compound, space group, case, functional, remark, result
AgNCO, Cmcm, "Cl incorporated on the O sublattice (Cl_O), 8.33% Cl substitution", HSE06+D3(BJ), doubtful, total spin moment ms of the cell 0.999 Bohr magnetons
chalcopyrite CuGaSe2, I-42d, "W incorporated on the Ga sublattice (W_Ga), 1/8 substitution", AK13, -, total spin moment ms of the cell 1 Bohr magnetons; largest on-site spin moment 0.858 Bohr magnetons
CsHg2InTe4, I222, "neutral vacancy on the Cs sublattice (V_Cs), 32-atom host supercell", PBEsol, doubtful, total spin moment ms of the cell 0.003 Bohr magnetons; largest on-site spin moment 0.000 Bohr magnetons
LuVO4, C2/c, "Rh substituting for Lu, 1 in 4", r2SCAN, -, total spin moment ms of the cell 4 Bohr magnetons; largest on-site spin moment 2.663 Bohr magnetons
PtNi6Ge, P-6m2, "neutral Pt on the Ni site (Pt_Ni) (site 1 of 2), 24-atom host supercell", PBEsol, doubtful, total spin moment ms of the cell 4.29 Bohr magnetons
Fe4PtNi3, Pmma, "neutral Ni vacancy (site 2 of 3), 32-atom cell", HSE06, -, total spin moment ms of the cell 58.12 Bohr magnetons; largest on-site spin moment 3.325 Bohr magnetons
zinc-blende ZnO, -, "Mn incorporated on the Zn sublattice (Mn_Zn), 1/27 substitution", SOGGA, -, total spin moment ms of the cell 4.925 Bohr magnetons; largest on-site spin moment 4.247 Bohr magnetons
O1-NiO2, P-3m1, "Te incorporated on the Ni sublattice (Te_Ni), 1/9 substitution", rVV10, "doubtful: the moment doesn't fit the electron count, so bands are partly filled on this k-mesh", total spin moment ms of the cell 1.215 Bohr magnetons; largest on-site spin moment 0.138 Bohr magnetons
Hf2WIrO8, Cmmm, "neutral vacancy on the Hf sublattice (V_Hf), 24-atom host supercell", BLYP, -, total spin moment ms of the cell 1.996 Bohr magnetons; largest on-site spin moment 0.903 Bohr magnetons
macedonite (PbTiO3), -, "Re incorporated on the Pb sublattice (Re_Pb), 1/8 substitution", PBEsol, -, total spin moment ms of the cell 3 Bohr magnetons; largest on-site spin moment 1.289 Bohr magnetons
MoNCl3, P-1, "neutral vacancy on the Cl sublattice (V_Cl) (site 4 of 6), 40-atom host supercell", r2SCAN+rVV10, -, total spin moment ms of the cell 1 Bohr magnetons
RbAg3Te2, P-3m1, "neutral Te on the Ag site (Te_Ag), 36-atom host supercell", vdW-DF2, doubtful, total spin moment ms of the cell 0.449 Bohr magnetons; largest on-site spin moment 0.074 Bohr magnetons
ordered W0.5Mo0.5S0.25Te1.75, P3m1, "neutral vacancy on the Te sublattice (V_Te) (site 6 of 7), 36-atom host supercell", r2SCAN, -, total spin moment ms of the cell 2.019 Bohr magnetons; largest on-site spin moment 0.648 Bohr magnetons
LaPO4, P21/c, "Cl substituting for O (site 2 of 4), 1 in 16", PBEsol, doubtful: it relaxed to a cell whose proportions differ from the given one's by over 8%, total spin moment ms of the cell 1 Bohr magnetons; largest on-site spin moment 0.179 Bohr magnetons
CrOF3, P41, "vanadium incorporated on the Cr sublattice, 1/8 substitution", PBEsol, -, total spin moment ms of the cell 7 Bohr magnetons; largest on-site spin moment 0.814 Bohr magnetons
ordered Mg0.5Cd0.25Zn0.25Te, Cm, "Sb incorporated on the Te sublattice (Sb_Te) (next to 2 Cd, 1 Mg and 1 Zn), 1/16 substitution", PBEsol, doubtful, total spin moment ms of the cell 0.108 Bohr magnetons; largest on-site spin moment 0.023 Bohr magnetons
BaLa2MnS5, I4/mcm, "Zr substituting for La, 1 in 8", HSE06, not the ground state, total spin moment ms of the cell 19 Bohr magnetons; largest on-site spin moment 4.162 Bohr magnetons
NaLa2FeO6, R-3, "Co substituting for Fe, 1 in 4", mBEEF, -, total spin moment ms of the cell 11 Bohr magnetons; largest on-site spin moment 2.473 Bohr magnetons
double perovskite MgLa2GeO6, -, "Cd incorporated on the La sublattice (Cd_La), 1/6 substitution", r2SCAN, -, total spin moment ms of the cell 0.988 Bohr magnetons; largest on-site spin moment 0.074 Bohr magnetons
Fe2Pt9Ag, P4/mmm, "neutral Ag vacancy, 48-atom cell", r2SCAN, doubtful, total spin moment ms of the cell 37.71 Bohr magnetons
CaV2O5, Pmmn, "S substituting for O (next to 1 V), 1 in 20", HLE17, not the ground state, total spin moment ms of the cell 8.002 Bohr magnetons; largest on-site spin moment 1.220 Bohr magnetons
Y2GeMoO8, I-4, "Ga incorporated on the Ge sublattice (Ga_Ge), 1/4 substitution", r2SCAN+D3(BJ), -, total spin moment ms of the cell 1 Bohr magnetons; largest on-site spin moment 0.165 Bohr magnetons
rhombohedral ScCuO2, -, "Cd incorporated on the Cu sublattice (Cd_Cu), 1/7 substitution", rev-vdW-DF2, doubtful, total spin moment ms of the cell 0.467 Bohr magnetons; largest on-site spin moment 0.087 Bohr magnetons
NaRaIrH6, F-43m, "neutral vacancy on the Ra sublattice (V_Ra), 36-atom host supercell", TASK, -, total spin moment ms of the cell 2 Bohr magnetons; largest on-site spin moment 0.421 Bohr magnetons
Sn4PtS8Se2, Cm, "P substituting for Se (site 2 of 2), 1 in 4", TASK, -, total spin moment ms of the cell 1 Bohr magnetons; largest on-site spin moment 0.314 Bohr magnetons
LiO, P42/mnm, "neutral vacancy on the Li sublattice (V_Li), 32-atom host supercell", TASK, -, total spin moment ms of the cell 1 Bohr magnetons; largest on-site spin moment 0.345 Bohr magnetons
chalcopyrite AgAlS2, -, "neutral vacancy on the Al sublattice (V_Al), 40-atom host supercell", TM, "doubtful: the moment doesn't fit the electron count, so bands are partly filled on this k-mesh", total spin moment ms of the cell 0.690 Bohr magnetons; largest on-site spin moment 0.053 Bohr magnetons
BeZnSe2, Cm, "neutral vacancy on the Be sublattice (V_Be) (site 2 of 2), 32-atom host supercell", PBEsol, doubtful, total spin moment ms of the cell 0.218 Bohr magnetons; largest on-site spin moment 0.030 Bohr magnetons
Ca6Sn2NF, I4/mmm, "As incorporated on the Sn sublattice (As_Sn), 1/6 substitution", LDA, doubtful, total spin moment ms of the cell 0.001 Bohr magnetons; largest on-site spin moment 0.000 Bohr magnetons
TiSnS4, I-4, "In incorporated on the Ti sublattice (In_Ti), 1/5 substitution", r2SCAN, -, total spin moment ms of the cell 0.999 Bohr magnetons; largest on-site spin moment 0.110 Bohr magnetons
MnF2, Pbcn, "neutral interstitial H (H_i), 24-atom host supercell", r2SCAN, -, total spin moment ms of the cell 1 Bohr magnetons; largest on-site spin moment 4.398 Bohr magnetons
BaSr2Ti3O9, P-3m1, "neutral vacancy on the Ti sublattice (V_Ti) (site 1 of 2), 30-atom host supercell", r2SCAN, -, total spin moment ms of the cell 4 Bohr magnetons; largest on-site spin moment 0.568 Bohr magnetons